## trigonal ThHf2O6 (P-31m), V_O⁰, 27-atom cell
AM05 results
calculated widest gap near the Fermi level: 2.880 eV
calculated gap between filled and empty levels: 1.071 eV

## TiNi3-type ThPd3 (P6_3/mmc)
DFT-PBEsol results
density of states within about 0.4 eV of the Fermi level: 0.228 states/eV per atom

## triclinic Cd2Mg3ZnO6 (P1)
DFT-PBEsol results
formation energy: -1.89 eV/atom

## monoclinic AgGaBr4 (C2/m), 2D form, 1 layer
PBE+D3(BJ) results
hole mass (harmonic mean over directions): 0.926 m_e

## triclinic RbKH2In2B2P4O18 (P1)
PBEsol+D3(BJ) results
remark: doubtful
hole mass (harmonic mean over directions): 3.572 m_e

## A15 Nb3Ga, Al_Ga, 12.5% Al
DFT-r2SCAN results
lattice constant a: 5.160 Å
mean distance from the doped site to its 12 nearest neighbours: 2.886 Å
change in volume per atom: -0.023 %

## CuPt-ordered Ga2PAs (R3m), (11-20) face, 5.9 Å film
PBE0@PBE results
calculated smallest direct gap: 1.822 eV
observed: GaP0.5As0.5 (alloy, F-43m): smallest direct gap 2.04 eV (polycrystal, 1e+17 carriers per cm³, 300 K, electroreflectance)

## B2PN, 2D form
DFT (LDA) results
electron affinity: 3.51 eV

## wurtzite AlN (P63mc), neutral O interstitial, 36-atom cell, Al-rich
DFT (LDA) results
remark: doubtful: it includes the strain energy of another functional's geometry
formation energy: 0.81 eV

## monoclinic InBiSb6Te12 (Pm)
PBE+D3 results
remark: doubtful
shear modulus (Hill average): 17.47 GPa
Young's modulus (Hill average): 44.12 GPa
Poisson's ratio (Hill average): 0.262

## trigonal CdZnSe2 (P3m1), (11-20) face, 8.4 Å film
PBE+D3(BJ) results
remark: doubtful: it includes the strain energy of another functional's geometry
surface energy: 0.40 J/m2

## Hf4Sn3 (P6/mmm)
PET-OMat-S (machine-learned potential) results
formation energy: -0.07 eV/atom

## monoclinic Mn2IrPt (C2/m), (001) face, 4.3 Å film
DFT-PBEsol results
remark: not the ground state
mean distance to the nearest neighbour: 2.548 Å
distance between the film's outermost nuclei: 2.436 Å
shortest distance between two atoms: 2.526 Å

## trigonal In3NAs2 (P3m1), (11-20) face, 6.0 Å film
DFT-PBEsol results
surface energy: 0.47 J/m2

## orthorhombic HfTiGe2Si2 (F222)
DFT-r2SCAN results
density of states within about 0.4 eV of the Fermi level: 0.314 states/eV per atom

## galena (PbS) (Fm-3m), V_Pb⁰, 32-atom cell, S-rich
DFT (LDA) results
formation energy: 1.09 eV

## InAlO3 (C2/m), (100) surface, 18.9 Å film
DFT-PBEsol results
electron affinity: 4.19 eV

## YScCl6 (R3), sheet, 1 layer
PBE+D3(BJ) results
formation energy: -2.31 eV/atom

## low quartz (SiO2), (0001) face, 9.1 Å film
DFT-r2SCAN results
electron affinity: 4.26 eV
observed: SiO2 (amorphous): electron affinity 0.9 eV (298 K)

## monoclinic HfPtSSe3 (Pm), 2D form, 1 layer
PBE+D3(BJ) results
electron effective mass: 0.42 m_e

## cubic K2TaNbO6 (Fm-3m), V_K⁰, 40-atom cell
RPBE results
calculated widest gap near the Fermi level: 2.042 eV
calculated gap between filled and empty levels: 0.000 eV
observed: undoped KTa0.5Nb0.5O3 (alloy): band gap 3.6 eV

## SiGe (Iba2), (100) surface, 6.8 Å film, hydrogen-capped
rSCAN results
remark: doubtful: it includes the strain energy of another functional's geometry
surface energy relative to the bulk and H2 molecules: 0.117 J/m²

## Al4PAsSb2 (R3m), Si substituting for P, 1 in 4
DFT-PBE results
lattice constant a: 4.177 Å
lattice constant c: 41.56 Å
mean distance from the doped site to its 4 nearest neighbours: 2.462 Å
change in volume per atom: 0.418 %

## orthorhombic ZrTiPt2Si2 (Pmn2_1), (100) face, 3.9 Å film
DFT (LDA) results
work function: 4.36 eV

## monoclinic CrNbS2Se2 (P2/m), 2D form, 1 layer
rev-vdW-DF2 results
work function: 5.47 eV

## rhombohedral BiSbTeSe2 (R3m)
PET-OMat-S+D3(BJ) (machine-learned potential) results
shear modulus (Hill average): 17.07 GPa
Young's modulus (Hill average): 43.73 GPa
elastic constant C11: 73.83 GPa
elastic constant C12: 25.74 GPa
elastic constant C13: 25.05 GPa
elastic constant C33: 30.95 GPa

## CoAl (R-3m)
DFT-PBEsol results
lattice constant a: 2.681 Å
lattice constant c: 11.51 Å

## rhombohedral ScSbSeTe2 (R3m)
DFT (LDA) results
remark: doubtful: it includes the strain energy of another functional's geometry
formation energy: -0.77 eV/atom

## hexagonal SrAu2 (P6/mmm), Au_i⁰, 36-atom cell
revTPSS results
density of states within about 0.4 eV of the Fermi level: 0.321 states/eV per atom

## trigonal NiCuAl3 (P3m1)
DFT (LDA) results
remark: doubtful: it includes the strain energy of another functional's geometry
formation energy: -0.46 eV/atom

## tetragonal AuNiSn (I4/mmm)
PET-OMat-S (machine-learned potential) results
lowest optical phonon at the zone centre (negative if imaginary): 55.90 cm⁻¹

## GaBP2 (P-4m2)
SevenNet-0+D3(BJ) (machine-learned potential) results
volume: 15.1 Å³/atom